Computed values

tetragonal silver indium selenide was studied in r²SCAN+rVV10, where its particle elongation (Gibbs–Wulff construction) equals 1.2, its particle flatness (Wulff model) equals 1, its Wulff area fraction of the main facet family equals 43 %, its weighted surface energy of the Wulff shape equals 0.47 J/m^2, its ΔEf (5 nm particle) equals -0.394 eV atom⁻¹ and its sphericity of the Wulff shape equals 0.925.